According to PBEsol, CdGa₄Bi₄Se (No. 160) has a mean atomic volume of 31.0 Å3/atom.